Task: estimate the HSE06 hybrid DFT result for a Co atom occupying a Ti lattice site (Co(Ti)) in anatase titania (charge -2, spin 3/2, about C2 symmetry, nucleus: Co with 6 O at 2.02 to 2.13 Å, part of the defect and with the most spin) (remark: transition-metal guests' couplings missed their lab check; the orbital term is left out, and may be large).
Answer: ⁵⁹Co HFC principal value Aii of least magnitude -113 MHz, intermediate-magnitude principal value of the ⁵⁹Co hyperfine tensor -181 MHz, ⁵⁹Co principal hyperfine coupling constant of largest magnitude -205 MHz and core-polarization contribution to the isotropic hyperfine coupling of ⁵⁹Co -234 MHz